Si3N2O3 (Cmcm)
functional: DFT (PBEsol)
transverse elastic wave velocity in the polycrystal: 5.914 km/s
Debye temperature Θ_D from the average sound velocity: 947.0 K

Al2CS (I-42d)
functional: DFT (PBEsol)
E_f: -0.6 eV atom⁻¹

Al3B3As4Sb2 (P3m1), +0.75% biaxial strain in the (0001) plane
functional: hybrid DFT (HSE06)
computed VBM–CBM gap: 0.0 eV

GeTiO4 (Cc), +2% biaxial strain in the (100) plane
functional: GW (G0W0 from r²SCAN)
remark: doubtful: the cells may differ in a second way, such as a distortion that only some of them made, so their differences needn't come from the stated change
computed minimum direct energy gap: 7.066 eV

Hf3Se5Te (R3)
functional: rVV10
E_f: -1.2 eV atom⁻¹

Mg3Zn4S7 (R3m)
functional: r²SCAN+D3(BJ)
m_h* (harmonic average over directions): 0.629 m0

ordered ScP0.25As0.75 (Cmmm), +3% uniaxial strain along [010]
functional: DFT (r2SCAN)
electronic density of states near the Fermi level (within about 0.2 eV): 0.103 states/eV per atom
total energy per atom referenced to zero strain: 9.790 meV atom⁻¹
uniaxial normal stress (compression negative): 4.968 GPa

Zn2Cu3Ta (P4/mmm)
functional: DFT (PBEsol)
product of resistivity and electron mean free path along the c direction: 20.46 10⁻¹⁶ Ω m²

GaIn2AsSb2 (P3m1), +1.5% biaxial strain in the (0001) plane
functional: DFT (PBEsol)
lowest optical phonon frequency at Γ (imaginary shown as negative): 24.30 cm^-1

InCuGeTe3Se (P1)
functional: PET-OMAD-S (machine-learned potential)
E_f: -0.2 eV atom⁻¹

V2Ba2Se2OF2 (I4/mmm), +0.75% uniaxial strain along [100]
functional: hybrid DFT (HSE06)
remark: not the ground state
computed VBM–CBM gap: 1.7 eV

Sc4AsSe3 (Cmmm)
functional: r²SCAN+rVV10
computed VBM–CBM gap: 0.0 eV